Simulation summary

compound, symmetry, method, remark, magnetization M [μB per atom]
In2IrO6, "P312, #149", DFT-r2SCAN, -, 0.00
La2MgNiO5, P21/m, r²SCAN+U, -, 0.00
Sc6MnNi, "Amm2, #38", DFT-r2SCAN, the magnetic order is undecided, 0.00
YFe8Co4, I4/mmm, DFT-r2SCAN, -, 2.19
RbPaS3, "Pnma, #62", HSEsol, -, 0.00
NaRh2NbO6, "R3, #146", DFT-r2SCAN, -, 0.00
Li3Ca2SbO6, "C2/m, #12", DFT-r2SCAN, -, 0.00
Fe3Ga3Ge4, "Im-3m, #229", DFT-r2SCAN, -, 0.00